Calculated properties

compound  space group  system  theory  remark  result
monoclinic ZrO2  P21/c  Rh on Zr's site, charge -1, atom: O with 3 Zr at 2.07 to 2.13 Å, 2.9 Å from the defect  PBEsol ΔSCF on r2SCAN geometries  such values missed their lab check  core-level O 1s binding-energy shift (relative to the same site in the perfect crystal) -0.81 eV; core-level O 1s binding-energy shift (relative to the mean over O's sites in the perfect crystal) -0.58 eV
amorphous InGaO_x (In/Ga = 1/1)  -  O atom (of a hydroxyl; neighbours In at 2.17 Å (which has 6 O), In at 2.29 Å (7 O), In at 2.31 Å (5 O); H at 0.979 Å; 0.98 Å from the defect) at interstitial H (charge -1; as a hydroxyl; nearest metals In at 2.4 Å, Ga at 2.5 Å, In at 2.5 Å, In at 2.7 Å and Ga at 3.0 Å)  HSE06 ΔSCF on r2SCAN geometries  a learned potential made the glass; metals trap two of the electrons, and in HSE06 such forms are almost never as stable as charge +1; includes a lasting rearrangement of the glass; without the cell's charged background, about 0.2 eV higher per unit of positive charge  core-level O 1s binding-energy shift (relative to its element's mean in the defect-free film) 0.38 eV
amorphous InGaZnO4 (cooled at 3 K/ps)  -  O atom (neighbours Ga at 1.85 Å (which has 4 O), Ga at 1.88 Å (5 O), Zn at 1.94 Å (4 O)), defect-free, quenched sample 1  HSE06 ΔSCF on r2SCAN geometries  not checked against measurements; a learned potential made the glass  core-level O 1s binding-energy shift (relative to its element's mean in the defect-free film) 0.56 eV
α-quartz SiO₂  -  Ga at the Si position (Ga_Si), charge -1, atom: O with 1 Si at 1.58 Å and 1 Ga at 1.82 Å, 1.8 Å from the defect  PBEsol ΔSCF on r2SCAN geometries  such values missed their lab check  core-level O 1s binding-energy shift (relative to the perfect crystal) -2.26 eV
amorphous indium gallium zinc oxide with an atomic ratio of In:Ga:Zn = 1:3:2  -  O atom (neighbours Ga at 1.90 Å (which has 5 O), Ga at 1.94 Å (4 O), Zn at 2.18 Å (4 O), In at 2.25 Å (5 O); 1.91 Å from the defect) at an O vacancy (charge +2; the missing O was bonded to 3 Ga; nearest metals Ga at 1.9 Å, Ga at 1.9 Å, Ga at 2.4 Å, Zn at 2.7 Å and Zn at 3.1 Å)  HSE06 ΔSCF on r2SCAN geometries  not checked against measurements; a learned potential made the glass; without the cell's charged background, about 0.2 eV higher per unit of positive charge  core-level O 1s binding-energy shift (relative to its element's mean in the defect-free film) 0.81 eV
amorphous indium gallium zinc oxide with an atomic ratio of In:Ga:Zn = 2:2:1  -  O atom (neighbours Ga at 1.86 Å (which has 4 O), Ga at 1.88 Å (4 O), In at 2.18 Å (5 O)), defect-free, quenched sample 6  HSE06 ΔSCF on r2SCAN geometries  not checked against measurements; a learned potential made the glass  core-level O 1s binding-energy shift (relative to its element's mean in the defect-free film) 0.22 eV
amorphous Al2O3 between W(110) electrodes with 6.2 more O per nm²  -  O atom (bonded to 3 Al at 1.75 to 1.83 Å; 3.3 Å into the amorphous Al2O3 from the electrode's outer plane) in a stack  r2SCAN ΔSCF  atoms' shifts narrowly missed their lab check; one small model of the interface; the stack has a lower, rebuilt form; the shift's zero is unsure by a few tenths of an eV  core-level O 1s binding-energy shift (relative to the mean line 3 to 5.5 Å from the metal in the amorphous Al2O3) 0.00 eV
monoclinic HfO2(001) between TaN(001) electrodes  -  O atom (bonded to 2 Hf at 1.98 to 2.19 Å and 1 Ta at 2.09 Å; 3.0 Å from the defect's centre; 2.0 Å into the monoclinic HfO2(001) from the electrode's outer plane) at O on N's site (in the electrode's outer plane) in a stack  r2SCAN ΔSCF  atoms' shifts narrowly missed their lab check; one small model of the interface; the stack has a lower, rebuilt form; the shift's zero is unsure by a few tenths of an eV  core-level O 1s binding-energy shift (relative to the mean line 3 to 5.5 Å from the metal in the monoclinic HfO2(001) without the defect) -0.23 eV
amorphous indium gallium zinc oxide with an atomic ratio of In:Ga:Zn = 5:1:6  -  O atom (neighbours Ga at 1.91 Å (which has 4 O), Zn at 2.01 Å (4 O), In at 2.26 Å (5 O), In at 2.28 Å (5 O); 2.14 Å from the defect) at an O vacancy (charge +2; the missing O was bonded to 1 In, 1 Ga and 2 Zn; nearest metals Zn at 2.0 Å, Ga at 2.1 Å, In at 2.3 Å, Zn at 2.8 Å and Zn at 3.0 Å)  r2SCAN ΔSCF  not checked against measurements; a learned potential made the glass; without the cell's charged background, about 0.2 eV higher per unit of positive charge  core-level O 1s binding-energy shift (relative to its element's mean in the defect-free film) 1.28 eV
pristine RuAl(110)  -  O atom (bonded to C, and to Ru of the surface; one of 3 alike) of intact adsorbed tricarbonyl(2,3-dimethylbutadiene)ruthenium, coverage 1.00 per nm²  RPBE ΔSCF on r2SCAN+rVV10 geometries  not checked against measurements; at best metastable, as a reacted form is lower  core-level O 1s binding-energy shift (relative to O bonded to C in gaseous Ru(dmbd)(CO)3, after adding the adsorbate-free surface's work function) -3.44 eV
beta-Si3N4  P63/m  C on N's site next to O on N's site, charge 0, on the N site with 3 Si at 1.73 to 1.74 Å and the N site with 3 Si at 1.73 Å, atom: O with 3 Si at 1.75 to 1.86 Å, part of the defect  HSE06 ΔSCF on r2SCAN geometries  such values missed their lab check  core-level O 1s binding-energy shift (relative to O on N's site at charge +1) -0.85 eV
SiO2 on Si0.75Ge0.25(001) strained to Si  -  O atom (bonded to 2 Si at 1.65 to 1.66 Å with an angle of 149°; 4.1 Å from the defect's centre; 0.2 Å into the Si0.75Ge0.25 from the interface) at interstitial H (charge -1; 0.5 Å into the Si0.75Ge0.25 from the interface) in a stack  r2SCAN ΔSCF on HSE06 geometries  atoms' shifts narrowly missed their lab check; one small model of the interface; the alloy is an ordered stand-in  core-level O 1s binding-energy shift (relative to the same atom without the defect) -0.34 eV
amorphous indium gallium zinc oxide with an atomic ratio of In:Ga:Zn = 4:2:3  -  O atom (neighbours Zn at 1.88 Å (which has 4 O), In at 2.05 Å (4 O), In at 2.17 Å (6 O); 2.76 Å from the defect) at interstitial H (charge -1; as H on metal; nearest metals In at 2.0 Å, In at 2.0 Å, In at 2.3 Å, Zn at 3.0 Å and Zn at 3.0 Å)  HSE06 ΔSCF on r2SCAN geometries  not checked against measurements; a learned potential made the glass; usually not the lowest form at this charge; includes a lasting rearrangement of the glass; without the cell's charged background, about 0.2 eV higher per unit of positive charge  core-level O 1s binding-energy shift (relative to its element's mean in the defect-free film) -0.85 eV
B4 ZnO  -  complex formed by In at the Zn position and Sn at the Zn position (In_Zn–Sn_Zn), charge +1, atom: O with 2 Zn at 1.97 to 1.99 Å, 1 In at 2.12 Å and 1 Sn at 2.20 Å, 2.1 Å from the defect  HSE06 ΔSCF on r2SCAN geometries  such values missed their lab check  core-level O 1s binding-energy shift (relative to the perfect crystal) 0.04 eV
amorphous In-Ga-Zn oxide (In:Ga:Zn = 1:1:2)  -  O atom (neighbours Ga at 1.85 Å (which has 4 O), In at 2.08 Å (5 O), In at 2.19 Å (4 O); 3.57 Å from the defect) at an O vacancy (charge 0; the missing O was bonded to 1 In, 1 Ga and 2 Zn; nearest metals Zn at 1.6 Å, In at 1.9 Å, Zn at 2.3 Å, Ga at 2.5 Å and Zn at 3.2 Å)  HSE06 ΔSCF on r2SCAN geometries  not checked against measurements; a learned potential made the glass; it may ionize in a larger cell; includes a lasting rearrangement of the glass  core-level O 1s binding-energy shift (relative to its element's mean in the defect-free film) -0.25 eV
sandwich of non-crystalline Ta₂O₅ between TiN(001) slabs (oxygen content raised by 5.2 atoms per nm²)  -  O atom (bonded to 3 Ta at 1.98 to 2.18 Å; 4.8 Å into the amorphous Ta2O5 from the electrode's outer plane) in a stack  r2SCAN ΔSCF  atoms' shifts narrowly missed their lab check; one small model of the interface; the shift's zero is unsure by a few tenths of an eV  core-level O 1s binding-energy shift (relative to the mean line 3 to 5.5 Å from the metal in the amorphous Ta2O5) 0.17 eV